{"formula": "Cd2P3Cl", "sg": "C2/c", "xc": "r2SCAN meta-GGA", "elastic stiffness constant C46 [GPa]": -5.3}
{"formula": "Sc2Mg3Ni2", "sg": "Cmmm", "xc": "r2SCAN meta-GGA", "product of resistivity and electron mean free path along the least favourable axis [×10⁻¹⁶ Ω m²]": 16.2}